First-principles data

| crystal | symmetry | system | measured | theory | remark | result |
|---|---|---|---|---|---|---|
| MnP | - | (001) film, about 9 Å thick | - | LDA (VWN) | doubtful: a missing or small moment may come from starting with too little spin, or none | density of states within about 0.2 eV of the Fermi level 1.281 states/eV per atom |
| tetragonal Sc$_{3}$Al$_{2}$N$_{5}$ | I4/mmm | - | - | r2SCAN | - | electron effective mass 0.26 m_e |
| CdSSeTe2Zn3 | Cm | Br-on-S substitution, substituted fraction x = 1/4 | - | LDA | doubtful: it includes the strain energy of another functional's geometry | substitution energy 1.08 eV |
| HfSnGeSiO8 | C2 | - | - | PBEsol | - | mean distance from Sn to its 4 nearest neighbours 1.940 Å; mean distance from Hf to its 4 nearest neighbours 1.934 Å |
| (001) alpha-cristobalite SiO$_{2}$ surface | P4$_{1}$2$_{1}$2 | film 5.3 angstroms in thickness | SiO2 (amorphous): electron affinity = 0.9 eV (298 K) | PBEsol | - | electron affinity 4.92 eV |
| InAl2AsSb2 | P3m1 | - | - | LDA | doubtful: it includes the strain energy of another functional's geometry | formation energy -0.15 eV/atom |
| rhombohedral CdZnO$_{2}$ | R3m | Mg substituting for Zn, dopant: Mg, 25% | - | PBE | - | lattice constant a 3.424 Å; lattice constant c 17.23 Å; mean distance from the doped site to its 4 nearest neighbours 2.029 Å; change in volume per atom -0.206 % |
| monoclinic MgHgI$_{4}$ | P2$_{1}$/m | 2D sheet, 1L | - | PET-OMAD-S+D3(BJ) (machine-learned potential) | - | cleavage energy 0.32 J/m2 |
| WMoTe4 | Pmn21 | sheet, 2 layers | - | PBE+D3(BJ) | - | mean distance to the nearest neighbour 2.740 Å; height between the outermost atoms 10.98 Å; mean spacing of the layers 6.824 Å |
| WTiTeSe$_{3}$ | - | 2D sheet | - | PBEsol | - | mean distance to the nearest neighbour 2.560 Å; height between the outermost atoms 3.513 Å; lattice constant b 5.939 Å; mean distance from Te to its 3 nearest neighbours 2.745 Å; mean distance from Se to its 3 nearest neighbours 2.538 Å |
| monoclinic PdPtS$_{2}$ | P2/m | - | - | MACE-MPA-0 (machine-learned potential) | - | volume 19.2 Å³/atom |
| ZnSe | - | (10-10) film, about 14 Å thick | - | HSE06@PBE | - | ionization potential 6.31 eV |